Computed values

compound & symmetry & case & functional & remark & result \\
\hline
Sr2ScAu4Ga3 & P-4m2 & neutral Au-on-Ga antisite (5-fold site), 30-atom cell & DFT (r2SCAN) & - & density of electronic states g(E) within roughly 0.4 eV on either side of the Fermi level 0.509 states/eV per atom \\
IrRhAl₄ & - & (010)-oriented film, roughly 7 angstroms thick, using the ordered phase's crystallographic axes, outermost aluminum atoms replaced by cobalt & DFT (LDA) & - & electron work function 4.5 eV \\
orthorhombic Pt₃Cu₅ & Cmmm, orthorhombic & neutral antisite Cu on the Pt sublattice (Cu_Pt) (next to 10 Cu and 2 Pt), 32-atom simulation cell & DFT (PBEsol) & - & density of electronic states g(E) within roughly 0.4 eV on either side of the Fermi level 0.650 states/eV per atom \\
tetragonal ordered Ge₀.₂Si₀.₈ & I4̄m2, tetragonal & neutral Si vacancy (V_Si) (site 2 of 5), 50-site supercell, μ_Si at the Si-rich limit & PET-OMat-S (machine-learned potential) & - & E_f 3.6 eV \\
tetragonal ordered CuIn₁.₅Ga₀.₅ & P4̄m2, tetragonal & Sn at the In position (Sn_In) (site 2 of 3), 1-in-12 replacement & DFT (r2SCAN) & - & substitutional energy 0.1 eV \\
monoclinic ordered Mg₀.₄Hg₀.₂Zn₀.₄S & Cm, monoclinic & - & DFT (PBEsol) & - & cell parameter a 6.821 Å; lattice parameter b 3.939 Å; length of lattice vector c 16.34 Å \\
MgAg2SiS4 & Fmm2 & - & DFT (r2SCAN) & - & absorption edge at α = 10 μm⁻¹ 3.541 eV; R at 589 nm 19.16 %; n at 589 nm 2.557; extinction coefficient k at 589 nm 0.025; n at 193 nm 2.366; extinction coefficient k at 193 nm 1.384 \\
monoclinic Ni₄Au₂Si₇ & C2/m, monoclinic & (001) face, film thickness 22.4 Å & rMS-RPBEl & doubtful: it includes the strain energy of another functional's geometry & surface energy σ 1.9 J m⁻² \\
tetragonal SrMgZnGe₂ & I4̄m2, tetragonal & neutral Mg vacancy (V_Mg), relative to the pure elements, supercell of 25 atoms & DFT (PBEsol) & - & E_f 0.8 eV \\
tetragonal InGa₂Te₄ & I4̄, tetragonal & - & DFT (r2SCAN) & doubtful: this method may have relaxed the cell to another structure than the given one & density of electronic states g(E) within roughly 0.4 eV on either side of the Fermi level 0.309 states/eV per atom \\
tetragonal TaFe₂Ni₉ & P4/mmm, tetragonal & - & DFT (PBEsol) & - & density of electronic states g(E) within roughly 0.4 eV on either side of the Fermi level 0.757 states/eV per atom; spin polarization near EF -44.78 %; largest atomic spin magnetic moment 3.021 μ_B \\
IrSbP & P21/c & (010) surface, 6.2 Å film & sX-LDA & - & E_vac − E_VBM 5.4 eV \\
hexagonal BaMg₃ & P6₃/mmc, hexagonal & - & r2SCAN+rVV10 & - & E_form 0.0 eV/atom \\
SrRh2O6 & P-31m & - & DFT (PBEsol) & - & density of electronic states g(E) within roughly 0.4 eV on either side of the Fermi level 0.757 states/eV per atom; spin polarization near EF 1.01 %; largest atomic spin magnetic moment 0.189 μ_B \\
rhombohedral TiGaF₆ & R3̄, rhombohedral & neutral Ga vacancy (V_Ga), 32-atom simulation cell & hybrid DFT (HSE06) & - & total magnetic moment per cell 1 μ_B; largest atomic spin magnetic moment 0.908 μ_B \\
orthorhombic Y₃Cu₄Si₃Ge & Imm2, orthorhombic & - & DFT (r2SCAN) & - & density of electronic states g(E) within roughly 0.4 eV on either side of the Fermi level 0.217 states/eV per atom; mixing energy relative to Y₃Cu₄Si₄ and Y₃Cu₄Ge₄ in the Immm structure -3.028 meV/atom \\
tetragonal ZrRhAu & I4mm, tetragonal & (100) face, film thickness 8.5 Å & hybrid DFT (HSE06) & doubtful: it includes the strain energy of another functional's geometry & surface energy σ 2.0 J m⁻² \\
orthorhombic ordered In₀.₂Al₀.₈As₀.₂Sb₀.₄P₀.₄ & Imm2, orthorhombic & - & DFT (PBEsol) & doubtful & average electron effective mass 0.36 m_0 \\
orthorhombic ordered PbSe₀.₄Te₀.₆ & Immm, orthorhombic & (100) face, film thickness 4.4 Å & DFT (PBEsol) & doubtful: the cells may differ in a second way, such as a distortion that only some of them made, so their differences needn't come from the stated change & computed smallest valence-to-conduction band gap at the same k-point 1.031 eV \\
Mg5YAg6 & P2/m & (001) surface, 21.3 Å film & OFR2 & doubtful: it includes the strain energy of another functional's geometry & surface energy σ 0.9 J m⁻² \\
Ga3Bi & P63/mmc & (10-10) surface, 5.7 Å film & OFR2 & doubtful & density of electronic states g(E) within roughly 0.2 eV on either side of the Fermi level 0.412 states/eV per atom \\
TaNb2MoCo12 & I4mm & neutral Co vacancy (site 2 of 4), 32-atom cell, from the pure elements & DFT (r2SCAN) & - & E_f 1.8 eV \\
gamma-Ti₃O₅ & - & Be at the O position (Be_O) (site 1 of 3), 1-in-20 replacement & DFT (r2SCAN) & doubtful: a label or description may not fit the structure that was computed & average bond length at the dopant site (4 nearest neighbors) 1.867 Å \\
hexagonal ZrP & P6₃/mmc, hexagonal & Nb at the Zr position (Nb_Zr), 1-in-16 replacement & MACE-MPA-0 (machine-learned potential) & - & substitutional energy 1.4 eV \\
orthorhombic MgSc₃Au₂ & Pmc2₁, orthorhombic & Sn at the Mg position (Sn_Mg), 1-in-4 replacement & hybrid DFT (HSE06) & - & density of electronic states g(E) within roughly 0.4 eV on either side of the Fermi level 0.427 states/eV per atom \\
CoSn4 & I41/acd & (001) surface, 17.3 Å film & DFT (PBEsol) & - & surface energy σ 0.6 J m⁻² \\
hexagonal close-packed Ru & - & As substitutional (As_Ru), 1-in-36 replacement & optB88-vdW & - & density of electronic states g(E) within roughly 0.4 eV on either side of the Fermi level 0.866 states/eV per atom \\
monoclinic Sn₇Si₅ & Pm, monoclinic & Mn at the Si position (Mn_Si) (site 4 of 5), 1-in-10 replacement & hybrid DFT (HSE06) & doubtful: the moment doesn't fit the electron count, so bands are partly filled on this k-mesh & computed energy gap between occupied and unoccupied states 0.000 eV; total magnetic moment per cell 3.75 μ_B; largest atomic spin magnetic moment 4.218 μ_B \\
rhombohedral ScZr₂Rh₄Zn & R3̄m, rhombohedral & (112̄0) face, film thickness 6.7 Å & DFT (PBEsol) & - & surface energy σ 1.8 J m⁻² \\
orthorhombic Mo₁₂PtSi₃ & Pmmm, orthorhombic & - & hybrid DFT (HSE06) & - & density of electronic states g(E) within roughly 0.4 eV on either side of the Fermi level 0.404 states/eV per atom \\
monoclinic Ga₂AlAs₂Sb & Pm, monoclinic & neutral Al vacancy (V_Al) (next to 3 As and 1 Sb), relative to the pure elements, supercell of 24 atoms & DFT (PBEsol) & doubtful & E_f 2.7 eV \\
cubic RhAsS & P2₁3, cubic & (001) face, film thickness 14.4 Å & r2SCAN+D3(BJ) & - & surface energy σ 1.5 J m⁻² \\